## low-cristobalite SiO2(101) carrying 4.9 single (Q³) SiOH groups per 100 Å², reaction O-H* + SiH3(NsBu2) → O-SiH2(NsBu2)* + H2 (first ligand exchange; NsBu2 = di-sec-butylamido), 1.63 nm² cell
r2SCAN+rVV10 results
remark: not checked against measurements
ΔE_ads of the pre-reaction complex (negative when bound): -0.78 eV
overall reaction energy ΔE (isolated reactants → isolated products): -1.53 eV
ΔE from infinitely separated reactants to infinitely separated products for the best of the sites tested: -1.64 eV
relative energy of the adsorbed product state before desorption (separated reactants = 0): -1.61 eV
ΔE_des (gaseous product): 0.07 eV